DFT results

| Crystal | Symmetry | Case | Method | Result |
|---|---|---|---|---|
| CsRu(PO<sub>4</sub>)<sub>2</sub> | #12 | - | r2SCAN | largest site-resolved magnetic moment 1.47 μB; saturation magnetic polarisation J<sub>s</sub> 0.00 T; magnetic energy difference ΔE = E<sub>other</sub> − E<sub>FM</sub> (lowest-energy other order) -65.7 meV per magnetic atom |
| Li2AuF5 | I4/mcm | - | r2SCAN | ε<sub>∞</sub> (r2SCAN) 2.20 |
| LiNbO3-type LiUO<sub>3</sub> | - | - | r2SCAN+U | net magnetization 0.00 Bohr magnetons per atom |
| Ca<sub>2</sub>CoVO<sub>5</sub> | #46 | double counting: following, kelvin: 600 | PBEsol+DMFT at 600 K | magnetic-ion share of the DOS at whichever edge of that gap has the smaller share 82 % |